Calculated properties

atomic N adsorbed on stepped Rh(211), most favorable site, 1.4 N atoms nm⁻² by BEEF-vdW on rescaled rev-vdW-DF2 geometries (remark: the same calculation in rev-vdW-DF2 missed its lab check on pure metals) -> adsorption energy of N relative to gas-phase NH3 − 3/2 H2 (negative = exothermic) 0.31 eV
monoclinic HfO2 [P21/c], Ca on Hf's site next to Ta on Hf's site, charge -2, spin 1/2, about C1 symmetry, nucleus: O with 1 Hf at 1.98 Å, 1 Ta at 1.99 Å and 1 Ca at 2.33 Å, 1.99 Å from the atom with the most spin by PBEsol on HSE06 geometries (remark: the sign means little, as η is near 1) -> electric quadrupole interaction constant eQV_zz/h of O-17 -1.57 MHz
perovskite SrHfO3 with 2 Sn for Hf in 8 formula units, one quasi-random cell, stress-free, space group P21/m, pseudocubic axes a ≤ b ≤ c by PBEsol on r2SCAN+rVV10 geometries (remark: not checked against measurements) -> mean Sr Born charge Z* parallel to a 2.47 e, average Sr Born charge Z* parallel to b 2.54 e, average Born effective charge of Sr along the c axis 2.53 e, mean Sn Born charge Z* parallel to a 4.37 e, average Sn Born charge Z* parallel to b 4.44 e, average Born effective charge of Sn along the c axis 4.50 e
dimerized Si(100) (2×1) fully covered by OH/H pairs, one per dimer, with the OH groups in line along one side of the row, Cl atom (in Cl4Si2; bonded to Si; one of 4 alike) of the adsorbed product of the step O-H* + O-Si(SiCl3)Cl2* → (O)2Si(SiCl3)Cl* + HCl (earlier: Si2Cl6 binds at O-H and loses Cl as HCl; SiCl3 = trichlorosilyl), surface coverage 0.85 nm⁻² by PBEsol ΔSCF on r2SCAN+rVV10 geometries (remark: its lab check passed, but had no case like this; the surface is metastable, as it has a lower form; the product may have lower forms) -> Cl 2p3/2 BE (vs. E_vac of the adsorbate-free surface, one-point calibration to experiment) 204.76 eV
abstraction Ga(C2H5)3(g) + CH3(g) → Ga(CH3CH)(C2H5)2(g) + CH4(g) by ωB97X-D3(BJ) -> S(products) − S(reactants) at 298 K and 1 bar 1.5 J/(mol K), ΔZPE_rxn 6.3 kJ mol⁻¹
m-zirconia, Al_Zr-H_i, charge -1, spin 1/2, about C1 symmetry, nucleus: Zr with 7 O at 2.03 to 2.31 Å, 3.92 Å from the atom with the most spin by r2SCAN on HSE06 geometries (remark: not checked against measurements; this charge is never the stable one) -> quadrupolar coupling constant of ⁹¹Zr -31.5 MHz
zincblende gallium arsenide, O_As-H_i, charge +1, spin 1/2, about Cs symmetry, nucleus: As with 4 Ga at 2.43 to 2.45 Å, 2.43 Å from the atom with the most spin, mean of 2 alike by DD-PBE0 on HSE06 geometries (remark: this charge is never the stable one) -> quadrupole coupling constant e²qQ/h of ⁷⁵As 12.7 MHz, Voronoi spin population of the atom 0.051 electrons
NH2/NH-terminated β-Si3N4(10-10) (4.5 NH2/nm², 4.5 NH/nm²), etch step (*N)3Si(NH2) + HF(g) + H2O(g) → (*N)3SiF + H2O(g) + NH3(g) (HF replacing NH2, with H2O as the proton's relay), supercell cross-section 1.32 nm² by HSE06-D3(BJ)//r2SCAN+rVV10 with a CCSD(T) cluster correction (remark: r2SCAN+rVV10 missed its lab check on barriers; a proton is already shared or passed in the adsorbed state) -> forward barrier from the adsorbed state 0.86 eV